Relaxed structures from a DFT study of the reaction SiH4(g) → SiH3* + H* (dissociative adsorption; SiH3 goes to the Ga atom and H to the Sb atom) at two bonded surface atoms (bare Ga and bare Sb) on clean GaSb(110)

They can include metastable forms and reference structures, such as a clean host or a free molecule. Learned potentials proposed many of the starting structures, and made any amorphous part.

A slab (Ga30H16Sb30Si), relaxed in r2SCAN+rVV10 with the first 24 atoms held:
77
Lattice="12.9505 0 0 0 12.2098 0 0 0 25" pbc="T T F"
H 2.158 3.586 6
H 6.475 3.586 6
H 10.792 3.586 6
H 2.158 9.691 6
H 6.475 9.691 6
H 10.792 9.691 6
H 0 0.906 6.122
H 4.317 0.906 6.122
H 8.634 0.906 6.122
H 0 7.011 6.122
H 4.317 7.011 6.122
H 8.634 7.011 6.122
Ga 0 0 7.404
Ga 4.317 0 7.404
Ga 8.634 0 7.404
Sb 2.158 4.579 7.404
Sb 6.475 4.579 7.404
Sb 10.792 4.579 7.404
Ga 0 6.105 7.404
Ga 4.317 6.105 7.404
Ga 8.634 6.105 7.404
Sb 2.158 10.684 7.404
Sb 6.475 10.684 7.404
Sb 10.792 10.684 7.404
Ga 2.157 2.974 9.52
Ga 6.476 2.973 9.521
Ga 10.792 2.974 9.52
Ga 2.158 9.079 9.52
Ga 6.475 9.079 9.52
Ga 10.791 9.078 9.52
Sb 4.316 1.449 9.574
Sb 8.634 1.448 9.575
Sb 12.948 1.448 9.574
Sb -0.001 7.552 9.576
Sb 4.316 7.553 9.569
Sb 8.634 7.552 9.576
Sb 2.157 4.475 11.71
Sb 6.477 4.476 11.712
Sb 10.791 4.477 11.712
Ga 0 6.011 11.705
Ga 4.317 6.005 11.687
Ga 8.633 6.012 11.705
Sb 2.157 10.588 11.707
Sb 6.474 10.586 11.708
Sb 10.789 10.584 11.709
Ga 4.317 12.123 11.707
Ga 8.632 12.12 11.706
Ga 12.948 12.117 11.702
Sb 0.003 1.458 13.85
Sb 4.314 7.561 13.815
Sb 4.321 1.471 13.853
Sb 8.628 1.463 13.854
Ga 2.157 3.005 13.94
Ga 10.792 2.996 13.935
Sb 0 7.565 13.853
Sb 8.63 7.566 13.852
Ga 2.163 9.104 13.924
Ga 6.468 9.103 13.927
Ga 10.791 9.104 13.931
Ga 6.478 3.019 13.953
Ga 8.628 5.57 15.538
Ga 12.945 5.566 15.538
Ga 4.325 11.676 15.527
Ga 8.636 11.667 15.528
Ga 12.949 11.665 15.529
Ga 4.306 5.645 15.597
Sb 2.154 4.275 16.283
Sb 6.464 4.295 16.297
Sb 10.786 4.273 16.284
Sb 2.167 10.381 16.275
Sb 6.475 10.375 16.281
Sb 10.793 10.373 16.286
H 4.244 7.174 17.079
H 2.284 7.219 18.495
Si 3.762 7.242 18.507
H 4.289 8.498 19.085
H 4.305 6.06 19.211

A slab (Ga30H16Sb30Si), relaxed in r2SCAN+rVV10 with the first 24 atoms held:
77
Lattice="12.9505 0 0 0 12.2098 0 0 0 25" pbc="T T F"
H 2.158 3.586 6
H 6.475 3.586 6
H 10.792 3.586 6
H 2.158 9.691 6
H 6.475 9.691 6
H 10.792 9.691 6
H 0 0.906 6.122
H 4.317 0.906 6.122
H 8.634 0.906 6.122
H 0 7.011 6.122
H 4.317 7.011 6.122
H 8.634 7.011 6.122
Ga 0 0 7.404
Ga 4.317 0 7.404
Ga 8.634 0 7.404
Sb 2.158 4.579 7.404
Sb 6.475 4.579 7.404
Sb 10.792 4.579 7.404
Ga 0 6.105 7.404
Ga 4.317 6.105 7.404
Ga 8.634 6.105 7.404
Sb 2.158 10.684 7.404
Sb 6.475 10.684 7.404
Sb 10.792 10.684 7.404
Ga 2.159 2.956 9.493
Ga 6.475 2.973 9.519
Ga 10.791 2.969 9.519
Ga 2.167 9.076 9.521
Ga 6.473 9.073 9.516
Ga 10.788 9.077 9.518
Sb -0.001 1.439 9.579
Sb 4.32 1.44 9.579
Sb 8.632 1.448 9.571
Sb 4.319 7.545 9.584
Sb 8.633 7.55 9.577
Sb 0.002 7.558 9.571
Sb 2.165 4.494 11.649
Sb 6.477 4.478 11.705
Sb 10.788 4.478 11.708
Ga 4.331 6.02 11.725
Ga 8.63 6.014 11.714
Ga 12.944 6.008 11.692
Sb 2.163 10.565 11.725
Sb 6.484 10.577 11.706
Sb 10.781 10.585 11.706
Ga 0.002 12.099 11.705
Ga 4.322 12.104 11.709
Ga 8.629 12.126 11.704
Sb -0.001 1.454 13.848
Ga 2.176 2.949 13.789
Sb 12.947 7.589 13.826
Sb 4.353 1.46 13.85
Sb 8.614 1.473 13.85
Ga 10.788 2.991 13.924
Sb 4.335 7.5 13.894
Sb 8.619 7.556 13.871
Ga 6.443 9.095 13.924
Ga 10.772 9.109 13.928
Ga 6.478 3.059 13.96
Ga 2.213 9.078 13.952
Ga 12.773 5.622 15.521
Ga 0.014 11.665 15.532
Ga 4.32 11.671 15.54
Ga 8.632 11.672 15.521
Ga 8.59 5.557 15.571
Sb 2.222 4.581 15.89
Ga 4.524 6.05 16.097
Sb 10.74 4.23 16.311
Sb 6.454 4.262 16.317
Sb 2.166 10.371 16.291
Sb 6.48 10.375 16.276
Sb 10.794 10.383 16.278
H 4.294 6.943 17.353
H 3.094 1.804 17.525
H 0.688 2.034 17.457
Si 1.966 2.764 17.673
H 1.988 3.341 19.038

A slab (Ga30H16Sb30Si), relaxed in r2SCAN+rVV10 with the first 24 atoms held:
77
Lattice="12.9505 0 0 0 12.2098 0 0 0 25" pbc="T T F"
H 2.158 3.586 6
H 6.475 3.586 6
H 10.792 3.586 6
H 2.158 9.691 6
H 6.475 9.691 6
H 10.792 9.691 6
H 0 0.906 6.122
H 4.317 0.906 6.122
H 8.634 0.906 6.122
H 0 7.011 6.122
H 4.317 7.011 6.122
H 8.634 7.011 6.122
Ga 0 0 7.404
Ga 4.317 0 7.404
Ga 8.634 0 7.404
Sb 2.158 4.579 7.404
Sb 6.475 4.579 7.404
Sb 10.792 4.579 7.404
Ga 0 6.105 7.404
Ga 4.317 6.105 7.404
Ga 8.634 6.105 7.404
Sb 2.158 10.684 7.404
Sb 6.475 10.684 7.404
Sb 10.792 10.684 7.404
Ga 2.158 2.959 9.494
Ga 6.474 2.973 9.52
Ga 10.791 2.971 9.521
Ga 2.166 9.079 9.522
Ga 6.474 9.077 9.517
Ga 10.787 9.079 9.519
Sb 4.318 1.441 9.579
Sb 8.632 1.448 9.573
Sb 12.948 1.44 9.579
Sb 4.319 7.548 9.581
Sb 0 7.559 9.572
Sb 8.633 7.55 9.578
Sb 2.165 4.496 11.648
Sb 6.476 4.48 11.705
Sb 10.786 4.482 11.711
Ga 4.331 6.023 11.722
Ga 8.628 6.019 11.716
Ga 12.944 6.01 11.694
Sb 2.161 10.567 11.725
Sb 6.482 10.579 11.707
Sb 10.781 10.585 11.708
Ga 0.001 12.101 11.707
Ga 4.321 12.106 11.709
Ga 8.629 12.128 11.707
Sb 12.948 1.456 13.849
Ga 2.175 2.951 13.788
Sb 12.948 7.588 13.83
Sb 4.351 1.46 13.852
Sb 8.613 1.474 13.853
Ga 10.786 2.993 13.925
Sb 4.337 7.5 13.89
Sb 8.619 7.555 13.877
Ga 6.445 9.098 13.925
Ga 10.773 9.109 13.93
Ga 6.478 3.061 13.96
Ga 2.215 9.079 13.952
Ga 12.767 5.626 15.531
Ga 0.013 11.663 15.528
Ga 4.319 11.671 15.539
Ga 8.63 11.672 15.523
Ga 8.585 5.556 15.577
Sb 2.219 4.586 15.885
Ga 4.518 6.049 16.093
Sb 10.736 4.229 16.315
Sb 6.447 4.26 16.32
Sb 2.165 10.372 16.293
Sb 6.478 10.375 16.281
Sb 10.794 10.386 16.28
H 4.302 6.945 17.348
H 3.18 1.841 17.501
H 0.768 2.006 17.493
Si 2.03 2.768 17.677
H 2.07 3.351 19.039

A slab (Ga30H16Sb30Si), relaxed in r2SCAN+rVV10 with the first 24 atoms held:
77
Lattice="12.9505 0 0 0 12.2098 0 0 0 25" pbc="T T F"
H 2.158 3.586 6
H 6.475 3.586 6
H 10.792 3.586 6
H 2.158 9.691 6
H 6.475 9.691 6
H 10.792 9.691 6
H 0 0.906 6.122
H 4.317 0.906 6.122
H 8.634 0.906 6.122
H 0 7.011 6.122
H 4.317 7.011 6.122
H 8.634 7.011 6.122
Ga 0 0 7.404
Ga 4.317 0 7.404
Ga 8.634 0 7.404
Sb 2.158 4.579 7.404
Sb 6.475 4.579 7.404
Sb 10.792 4.579 7.404
Ga 0 6.105 7.404
Ga 4.317 6.105 7.404
Ga 8.634 6.105 7.404
Sb 2.158 10.684 7.404
Sb 6.475 10.684 7.404
Sb 10.792 10.684 7.404
Ga 2.159 2.961 9.497
Ga 6.472 2.975 9.519
Ga 10.792 2.969 9.518
Ga 2.168 9.078 9.52
Ga 6.473 9.075 9.515
Ga 10.787 9.076 9.515
Sb -0.001 1.44 9.579
Sb 4.319 1.441 9.579
Sb 8.63 1.45 9.571
Sb 4.319 7.545 9.588
Sb 0.002 7.56 9.57
Sb 8.633 7.55 9.576
Sb 2.167 4.49 11.659
Sb 6.476 4.483 11.703
Sb 10.789 4.484 11.705
Ga 4.329 6.023 11.738
Ga 8.629 6.017 11.712
Ga 12.948 6.01 11.692
Sb 2.163 10.571 11.72
Sb 6.482 10.573 11.707
Sb 10.775 10.585 11.7
Ga 4.326 12.104 11.707
Ga 8.626 12.13 11.705
Ga 12.947 12.096 11.703
Sb 12.937 1.448 13.846
Sb 4.363 1.457 13.85
Sb 8.617 1.486 13.846
Ga 2.171 2.918 13.787
Sb 12.942 7.6 13.82
Ga 10.788 3.005 13.922
Sb 4.33 7.5 13.918
Sb 8.618 7.551 13.874
Ga 2.212 9.085 13.946
Ga 6.447 9.092 13.928
Ga 10.764 9.112 13.921
Ga 6.479 3.071 13.96
Ga 12.766 5.645 15.521
Ga 0.012 11.653 15.519
Ga 4.336 11.662 15.531
Ga 8.645 11.686 15.508
Ga 8.587 5.556 15.578
Sb 2.212 4.591 15.843
Ga 4.495 6.067 16.145
Sb 10.745 4.237 16.312
Sb 6.442 4.272 16.319
Sb 2.171 10.381 16.285
Sb 6.503 10.383 16.272
Sb 10.794 10.382 16.272
H 1.996 3.513 17.148
Si 4.011 7.164 18.229
H 2.543 7.345 18.401
H 4.666 8.487 18.397
H 4.481 6.277 19.331
